Simulation summary

amorphous Ga-Zn-O with Ga:Zn = 1:5, Ga atom (bonded to 4 O; 3.45 Å from the defect) at interstitial H (charge -1; as a hydroxyl; nearest metals Zn at 2.3 Å, Zn at 2.5 Å, Zn at 2.8 Å, Zn at 3.0 Å and Zn at 3.4 Å)
functional: DFT-r2SCAN
remark: not checked against measurements; a learned potential made the glass; metals trap two of the electrons, and in HSE06 such forms are almost never as stable as charge +1; includes a lasting rearrangement of the glass; without the cell's charged background, about 0.2 eV higher per unit of positive charge; with the core hole its sign may differ
initial-state Ga 1s binding-energy shift (relative to its element's mean in the defect-free film): -0.03 eV
initial-state Ga 1s binding-energy shift (relative to the same atom without the defect): -0.04 eV

amorphous Ga-Zn oxide (Ga:Zn = 5:1), Ga atom (bonded to 5 O; to 4 O without the defect; 2.60 Å from the defect) at interstitial H (charge -1; as a hydroxyl; nearest metals Ga at 2.4 Å, Ga at 2.5 Å, Ga at 2.6 Å, Ga at 2.6 Å and Ga at 2.9 Å)
functional: DFT-r2SCAN
remark: not checked against measurements; a learned potential made the glass; metals trap two of the electrons; includes a lasting rearrangement of the glass; without the cell's charged background, about 0.2 eV higher per unit of positive charge; with the core hole its sign may differ
initial-state Ga 1s binding-energy shift (relative to its element's mean in the defect-free film): 0.41 eV
initial-state Ga 1s binding-energy shift (relative to the same atom without the defect): 0.30 eV

amorphous In-Ga-Zn oxide (In:Ga:Zn = 1:2:1), Ga atom (bonded to 5 O; to 4 O without the defect; 2.43 Å from the defect) at interstitial H (charge +1; as a hydroxyl; nearest metals Ga at 2.4 Å, Ga at 2.4 Å, Zn at 2.6 Å, Zn at 2.7 Å and In at 2.8 Å)
functional: DFT-r2SCAN
remark: not checked against measurements; a learned potential made the glass; without the cell's charged background, about 0.2 eV higher per unit of positive charge; with the core hole its sign may differ
initial-state Ga 1s binding-energy shift (relative to its element's mean in the defect-free film): 0.15 eV
initial-state Ga 1s binding-energy shift (relative to the same atom without the defect): 0.16 eV

amorphous Ga-Zn oxide (Ga:Zn = 1:1), Ga atom (with a share of the trapped electrons; neighbours O at 1.89, 1.92 and 1.96 Å; nearest metal Ga at 2.63 Å; 1.49 Å from the defect) at an O vacancy (charge 0; the missing O was bonded to 2 Ga and 1 Zn; nearest metals Ga at 1.5 Å, Ga at 1.6 Å, Zn at 2.3 Å, Zn at 3.3 Å and Ga at 3.6 Å)
functional: DFT-r2SCAN
remark: not checked against measurements; a learned potential made the glass; with the core hole its sign may differ
initial-state Ga 1s binding-energy shift (relative to its element's mean in the defect-free film): 0.36 eV
initial-state Ga 1s binding-energy shift (relative to the same atom without the defect): 0.30 eV

non-crystalline In–Ga–Zn oxide with [In]:[Ga]:[Zn] = 3:1:1, Ga atom (bonded to 5 O; to 4 O without the defect; 3.27 Å from the defect) at an O vacancy with one H 3.9 Å away (charge -1; as H on metal; the missing O was bonded to 2 In and 1 Zn; the metals nearest to the vacant site are Ga at 1.1 Å, Zn at 1.8 Å, Zn at 2.0 Å, In at 3.3 Å and Zn at 3.4 Å)
functional: DFT-r2SCAN
remark: not checked against measurements; a learned potential made the glass; it may ionize in a larger cell; metals trap two of the electrons, and in HSE06 such forms are almost never as stable as charge +1; without the cell's charged background, about 0.2 eV higher per unit of positive charge; with the core hole its sign may differ
initial-state Ga 1s binding-energy shift (relative to its element's mean in the defect-free film): 0.39 eV
initial-state Ga 1s binding-energy shift (relative to the same atom without the defect): 0.00 eV

amorphous Ga-Zn-O with Ga:Zn = 2:1, Ga atom (bonded to 4 O; 3.42 Å from the defect) at an O vacancy (charge +2; the missing O was bonded to 2 Ga and 1 Zn; nearest metals Ga at 2.3 Å, Zn at 2.3 Å, Ga at 2.4 Å, Ga at 3.1 Å and Ga at 3.4 Å)
functional: DFT-r2SCAN
remark: not checked against measurements; a learned potential made the glass; without the cell's charged background, about 0.2 eV higher per unit of positive charge; with the core hole its sign may differ
initial-state Ga 1s binding-energy shift (relative to its element's mean in the defect-free film): 0.24 eV
initial-state Ga 1s binding-energy shift (relative to the same atom without the defect): 0.10 eV

amorphous In-Ga-O with In:Ga = 1:2, Ga atom (bonded to 5 O; to 4 O without the defect; 2.60 Å from the defect) at interstitial H (charge +1; as a hydroxyl; nearest metals Ga at 2.5 Å, In at 2.6 Å, Ga at 2.6 Å, In at 2.7 Å and In at 2.9 Å)
functional: DFT-r2SCAN
remark: not checked against measurements; a learned potential made the glass; without the cell's charged background, about 0.2 eV higher per unit of positive charge; with the core hole its sign may differ
initial-state Ga 1s binding-energy shift (relative to its element's mean in the defect-free film): 0.10 eV
initial-state Ga 1s binding-energy shift (relative to the same atom without the defect): 0.06 eV

non-crystalline In–Ga–Zn oxide with [In]:[Ga]:[Zn] = 1:3:2, Ga atom (bonded to 5 O; 3.81 Å from the defect) at an O vacancy holding two H (charge +2; as one H on metal and a hydroxyl; the missing O was bonded to 2 Ga and 2 Zn; nearest metals Zn at 1.5 Å, Ga at 1.9 Å, Zn at 2.2 Å, Ga at 2.3 Å and Ga at 3.3 Å)
functional: DFT-r2SCAN
remark: not checked against measurements; a learned potential made the glass; without the cell's charged background, about 0.2 eV higher per unit of positive charge; with the core hole its sign may differ
initial-state Ga 1s binding-energy shift (relative to its element's mean in the defect-free film): 0.42 eV
initial-state Ga 1s binding-energy shift (relative to the same atom without the defect): 0.41 eV

non-crystalline In–Ga–Zn oxide with [In]:[Ga]:[Zn] = 2:3:1, Ga atom (bonded to 4 O; 3.29 Å from the defect) at an O vacancy holding two H (charge +2; as one H on metal and a hydroxyl; the missing O was bonded to 1 In, 2 Ga and 1 Zn; nearest metals Ga at 1.8 Å, Ga at 2.3 Å, In at 2.4 Å, Zn at 2.8 Å and Ga at 3.4 Å)
functional: DFT-r2SCAN
remark: not checked against measurements; a learned potential made the glass; without the cell's charged background, about 0.2 eV higher per unit of positive charge; with the core hole its sign may differ
initial-state Ga 1s binding-energy shift (relative to its element's mean in the defect-free film): 0.31 eV
initial-state Ga 1s binding-energy shift (relative to the same atom without the defect): 0.17 eV

Ga2O3 in the amorphous state, Ga atom (bonded to 5 O; 3.51 Å from the defect) at interstitial H (charge +1; as a hydroxyl; nearest metals Ga at 2.4 Å, Ga at 2.5 Å, Ga at 2.5 Å, Ga at 2.6 Å and Ga at 3.0 Å)
functional: DFT-r2SCAN
remark: not checked against measurements; a learned potential made the glass; without the cell's charged background, about 0.2 eV higher per unit of positive charge; with the core hole its sign may differ
initial-state Ga 1s binding-energy shift (relative to its element's mean in the defect-free film): 0.24 eV
initial-state Ga 1s binding-energy shift (relative to the same atom without the defect): 0.06 eV

amorphous In-Ga-O with In:Ga = 1:5, Ga atom (with a share of the trapped electrons; neighbours O at 1.86, 1.89 and 1.91 Å; nearest metal Ga at 2.38 Å; 1.63 Å from the defect) at an O vacancy holding one H (charge -1; as H on metal; the missing O was bonded to 1 In and 2 Ga; nearest metals Ga at 1.4 Å, Ga at 1.6 Å, In at 2.4 Å, Ga at 2.8 Å and Ga at 3.4 Å)
functional: DFT-r2SCAN
remark: not checked against measurements; a learned potential made the glass; metals trap two of the electrons, and in HSE06 such forms are almost never as stable as charge +1; without the cell's charged background, about 0.2 eV higher per unit of positive charge; with the core hole its sign may differ
initial-state Ga 1s binding-energy shift (relative to its element's mean in the defect-free film): -0.17 eV
initial-state Ga 1s binding-energy shift (relative to the same atom without the defect): -0.05 eV

non-crystalline In–Ga–Zn oxide with [In]:[Ga]:[Zn] = 1:1:2, Ga atom (bonded to 4 O; 3.81 Å from the defect) at an O vacancy holding one H (charge +1; as H on metal; the missing O was bonded to 1 Ga and 3 Zn; nearest metals Zn at 1.8 Å, Zn at 1.8 Å, Zn at 2.2 Å, Ga at 2.7 Å and Zn at 3.3 Å)
functional: DFT-r2SCAN
remark: not checked against measurements; a learned potential made the glass; without the cell's charged background, about 0.2 eV higher per unit of positive charge; with the core hole its sign may differ
initial-state Ga 1s binding-energy shift (relative to its element's mean in the defect-free film): 0.06 eV
initial-state Ga 1s binding-energy shift (relative to the same atom without the defect): 0.08 eV

amorphous Ga-Zn-O with Ga:Zn = 1:2, Ga atom (bonded to 4 O; 2.49 Å from the defect) at an O vacancy (charge +2; the missing O was bonded to 2 Ga and 2 Zn; nearest metals Zn at 2.1 Å, Ga at 2.2 Å, Ga at 2.5 Å, Zn at 2.6 Å and Zn at 3.1 Å)
functional: DFT-r2SCAN
remark: not checked against measurements; a learned potential made the glass; includes a lasting rearrangement of the glass; without the cell's charged background, about 0.2 eV higher per unit of positive charge; with the core hole its sign may differ
initial-state Ga 1s binding-energy shift (relative to its element's mean in the defect-free film): 0.56 eV
initial-state Ga 1s binding-energy shift (relative to the same atom without the defect): 0.59 eV

amorphous In-Ga-Zn oxide (In:Ga:Zn = 1:3:6), Ga atom (bonded to 5 O; 3.73 Å from the defect) at an O vacancy with one H 4.0 Å away (charge -1; as H on metal; the missing O was bonded to 2 Ga and 2 Zn; the metals nearest to the vacant site are Ga at 1.3 Å, Zn at 1.8 Å, Zn at 2.0 Å, Zn at 3.1 Å and Ga at 3.6 Å)
functional: DFT-r2SCAN
remark: not checked against measurements; a learned potential made the glass; metals trap two of the electrons, and in HSE06 such forms are almost never as stable as charge +1; includes a lasting rearrangement of the glass; without the cell's charged background, about 0.2 eV higher per unit of positive charge; with the core hole its sign may differ
initial-state Ga 1s binding-energy shift (relative to its element's mean in the defect-free film): 0.25 eV
initial-state Ga 1s binding-energy shift (relative to the same atom without the defect): -0.01 eV

InGaZnO4 in the amorphous state, Ga atom (bonded to 4 O; 3.51 Å from the defect) at an O vacancy with one H 4.2 Å away (charge -1; as H on metal; the missing O was bonded to 2 In, 1 Ga and 1 Zn; the metals nearest to the vacant site are In at 1.6 Å, In at 2.0 Å, Zn at 2.2 Å, Ga at 3.3 Å and Ga at 3.4 Å)
functional: DFT-r2SCAN
remark: not checked against measurements; a learned potential made the glass; metals trap two of the electrons, and in HSE06 such forms are almost never as stable as charge +1; without the cell's charged background, about 0.2 eV higher per unit of positive charge; with the core hole its sign may differ
initial-state Ga 1s binding-energy shift (relative to its element's mean in the defect-free film): -0.26 eV
initial-state Ga 1s binding-energy shift (relative to the same atom without the defect): 0.03 eV

non-crystalline In–Ga–Zn oxide with [In]:[Ga]:[Zn] = 1:4:1, Ga atom (bonded to 5 O; 3.70 Å from the defect) at interstitial H (charge -1; as H on metal; nearest metals Ga at 1.8 Å, In at 1.9 Å, Ga at 2.8 Å, Ga at 3.0 Å and Zn at 3.2 Å)
functional: DFT-r2SCAN
remark: not checked against measurements; a learned potential made the glass; usually not the lowest form at this charge; without the cell's charged background, about 0.2 eV higher per unit of positive charge; with the core hole its sign may differ
initial-state Ga 1s binding-energy shift (relative to its element's mean in the defect-free film): 0.03 eV
initial-state Ga 1s binding-energy shift (relative to the same atom without the defect): 0.07 eV

amorphous In-Ga-O with In:Ga = 2:1, Ga atom (bonded to 5 O; 3.74 Å from the defect) at an O vacancy (charge 0; the missing O was bonded to 2 In and 2 Ga; nearest metals In at 1.8 Å, Ga at 1.8 Å, In at 2.1 Å, Ga at 2.3 Å and Ga at 3.7 Å)
functional: DFT-r2SCAN
remark: not checked against measurements; a learned potential made the glass; with the core hole its sign may differ
initial-state Ga 1s binding-energy shift (relative to its element's mean in the defect-free film): -0.16 eV
initial-state Ga 1s binding-energy shift (relative to the same atom without the defect): -0.04 eV

non-crystalline In–Ga–Zn oxide with [In]:[Ga]:[Zn] = 10:1:1, Ga atom (with a share of the trapped electrons; neighbours O at 1.89, 1.89 and 1.94 Å; nearest metal In at 2.81 Å; 1.58 Å from the defect) at an O vacancy with one H 2.5 Å away (charge -1; as H on metal; the missing O was bonded to 3 In and 1 Ga; the metals nearest to the vacant site are Ga at 1.6 Å, In at 2.1 Å, In at 2.2 Å, In at 2.4 Å and In at 3.6 Å)
functional: DFT-r2SCAN
remark: not checked against measurements; a learned potential made the glass; the structure isn't a minimum in HSE06; metals trap two of the electrons, and in HSE06 such forms are almost never as stable as charge +1; without the cell's charged background, about 0.2 eV higher per unit of positive charge; with the core hole its sign may differ
initial-state Ga 1s binding-energy shift (relative to its element's mean in the defect-free film): 0.18 eV
initial-state Ga 1s binding-energy shift (relative to the same atom without the defect): 0.15 eV

amorphous In-Ga oxide (In:Ga = 1:1), Ga atom (bonded to 4 O; 3.43 Å from the defect) at an O vacancy (charge 0; the missing O was bonded to 3 In and 1 Ga; nearest metals In at 1.7 Å, In at 2.0 Å, In at 2.4 Å, Ga at 2.4 Å and Ga at 3.4 Å)
functional: DFT-r2SCAN
remark: not checked against measurements; a learned potential made the glass; with the core hole its sign may differ
initial-state Ga 1s binding-energy shift (relative to its element's mean in the defect-free film): 0.03 eV
initial-state Ga 1s binding-energy shift (relative to the same atom without the defect): -0.07 eV

non-crystalline In–Ga–Zn oxide with [In]:[Ga]:[Zn] = 2:1:3, Ga atom (bonded to 4 O; 3.20 Å from the defect) at an O vacancy holding one H (charge +1; as H on metal; the missing O was bonded to 1 In, 1 Ga and 1 Zn; nearest metals Zn at 1.9 Å, In at 2.2 Å, In at 3.0 Å, Zn at 3.1 Å and Zn at 3.1 Å)
functional: DFT-r2SCAN
remark: not checked against measurements; a learned potential made the glass; includes a lasting rearrangement of the glass; without the cell's charged background, about 0.2 eV higher per unit of positive charge; with the core hole its sign may differ
initial-state Ga 1s binding-energy shift (relative to its element's mean in the defect-free film): 0.05 eV
initial-state Ga 1s binding-energy shift (relative to the same atom without the defect): 0.26 eV

amorphous In-Ga-Zn oxide (In:Ga:Zn = 3:2:1), Ga atom (bonded to 5 O; 2.56 Å from the defect) at an O vacancy with two H 2.1 and 4.1 Å away (charge +2; as one H on metal and a hydroxyl; the missing O was bonded to 1 In and 2 Ga; the metals nearest to the vacant site are Ga at 2.4 Å, In at 2.5 Å, Ga at 2.6 Å, In at 3.2 Å and In at 3.3 Å)
functional: DFT-r2SCAN
remark: not checked against measurements; a learned potential made the glass; without the cell's charged background, about 0.2 eV higher per unit of positive charge; with the core hole its sign may differ
initial-state Ga 1s binding-energy shift (relative to its element's mean in the defect-free film): 0.23 eV
initial-state Ga 1s binding-energy shift (relative to the same atom without the defect): 0.03 eV